A S_O center in HfO2 (Pca21) (site 4a, local environment Hf: 3, O: 1, mean bond length at the site 2.21 Å) was studied in HSE06 hybrid DFT (remark: an unsure finite-size correction; the host's gap may be too narrow), where its (+2/+6) CTL above the VBM equals 1.44 eV and its (+2/+6) CTL below the CBM equals 4.66 eV.
B on Si's site next to Mg on Si's site in 4H-SiC (P63mc) (on the quasi-cubic site of Si and the quasi-cubic site of Si, net spin 2 μB at charge +1 and 3 μB at charge 0) was studied in HSE06 hybrid DFT (remark: the spin is unsure), where its (0/+1) CTL above the VBM equals 0.32 eV and its (0/+1) CTL below the CBM equals 2.82 eV.
A Re_Hf center in HfZrO4 (Cmmm) was studied in DD-RSH-CAM (remark: spin-orbit coupling matters here, and is left out; less sure for a partly filled d or f shell), where its (-1/0) CTL above the VBM equals 5.24 eV, its (-1/0) CTL below the CBM equals 1.28 eV, its (-2/-1) CTL above the VBM equals 5.94 eV and its (-2/-1) CTL below the CBM equals 0.58 eV.